With HSE06 ΔSCF on r2SCAN geometries, we obtain for As on Te's site next to Cl on Te's site in zinc-blende CdTe (F-43m) (charge 0, atom: Cd with 1 As at 2.54 Å and 2 Te at 2.82 Å, 2.5 Å from the defect) (remark: such values missed their lab check, which had only other elements) a ΔEB(Cd 3d) relative to the perfect crystal of 0.02 eV.